HSE06 predicts that F on O's site next to N on O's site in HfO2 (Pca21) (in its lowest form at each charge) (remark: the supercell may bias an open shell's anisotropy; not checked against measurements) has a slope of defect formation energy vs. (001) biaxial tensile strain, charge state +1, Fermi level at VBM of -38 meV/% and a strain sensitivity of the charged-state formation energy at the VBM, q = +1, uniaxial tensile stress along [100], signed per unit tensile strain of -28 meV/%. r2SCAN predicts that Pd on Si's site in α-quartz SiO2 (P3221) (in its lowest form at each charge) (remark: the supercell may bias an open shell's anisotropy; not checked against measurements) has a slope of defect formation energy vs. (001) biaxial tensile strain, charge state -1, Fermi level at VBM of -83 meV/%, a strain sensitivity of the defect formation energy under [100] uniaxial tensile stress, signed minimum over orientations (q = -1, Fermi level at VBM) of -45 meV/% and a formation energy change per unit tensile strain under [100] uniaxial stress, highest value over orientations, q = -1, EF at the valence band maximum of -14 meV/%.